Calculated properties

With GGA-PBE, we obtain for K5NBr2 (space group P4/mmm) (remark: doubtful) a density of electronic states g(E) within roughly 0.2 eV on either side of the Fermi level of 0.196 states/eV per atom.

With GGA-PBEsol, we obtain for CuCo (space group C2/m) a density of electronic states g(E) within roughly 0.2 eV on either side of the Fermi level of 0.827 states/eV per atom, a mean Fermi speed of 3.082 10⁵ m/s, a spin polarisation in the vicinity of the Fermi level of -59.36 % and a maximum spin magnetic moment on a single atom of 1.540 μ_B.

With GGA-PBE, we obtain for Cu2HN (space group R3m) a density of electronic states g(E) within roughly 0.2 eV on either side of the Fermi level of 0.175 states/eV per atom and a mean Fermi speed of 2.009 10⁵ m/s.

With GGA-PBE, we obtain for Ni2Au (space group Immm) a density of electronic states g(E) within roughly 0.2 eV on either side of the Fermi level of 1.570 states/eV per atom, a mean Fermi speed of 2.295 10⁵ m/s, a spin polarisation in the vicinity of the Fermi level of -74.22 % and a maximum spin magnetic moment on a single atom of 0.519 μ_B.

Calculations on Ti2NbCo2Al3 (space group Pmm2) (-3.6% uniaxial strain along [100], other dimensions held) with GGA-PBE yield a density of electronic states g(E) within roughly 0.2 eV on either side of the Fermi level of 0.909 states/eV per atom, a spin polarisation in the vicinity of the Fermi level of 11.62 %, a maximum spin magnetic moment on a single atom of 0.605 μ_B, a strain energy per atom of 13.26 meV per atom and a uniaxial stress (tension positive) of -7.500 GPa.

With GGA-PBEsol, we obtain for CuPt-ordered GaAs0.5Sb0.5 (same cell size and shape as Al2AsSb) (remark: doubtful) a density of electronic states g(E) within roughly 0.2 eV on either side of the Fermi level of 0.027 states/eV per atom.

With r²SCAN, we obtain for CoPt3AgCd3 (space group P4mm) a density of electronic states g(E) within roughly 0.2 eV on either side of the Fermi level of 0.385 states/eV per atom, a spin polarisation in the vicinity of the Fermi level of -10.70 % and a maximum spin magnetic moment on a single atom of 1.988 μ_B.

With rSCAN, we obtain for SnAgAl3 (space group Cm) a density of electronic states g(E) within roughly 0.2 eV on either side of the Fermi level of 0.363 states/eV per atom.